{"compound": "wurtzite AlN", "space_group": "P6₃mc", "system": "Sc_Al–Nᵢ center, charge 0, spin 1/2, about Cs symmetry, nucleus: Al with 4 N at 1.87 to 1.90 Å, 4.57 Å from the atom with the most spin, mean of 2 alike", "method": "HSE", "remark": "rough, as it's sensitive to the k-mesh; the isotropic part lacks core polarization", "isotropic component of the aluminum-27 hyperfine interaction [MHz]": 4.44, "axial part b of the aluminum-27 hyperfine interaction (A∥ = A_iso + 2b) [MHz]": 0.35}
{"compound": "sapphire (Al₂O₃)", "system": "Ca_Al–Hf_Al center, charge +1, spin 1/2, about C1 symmetry, nucleus: Al with 6 O at 1.80 to 2.01 Å, 1.97 Å from the atom with the most spin", "method": "DD-PBE0 on HSE06 geometries", "remark": "the isotropic part lacks core polarization", "isotropic component of the aluminum-27 hyperfine interaction [MHz]": -16.9, "axial part b of the aluminum-27 hyperfine interaction (A∥ = A_iso + 2b) [MHz]": -0.54}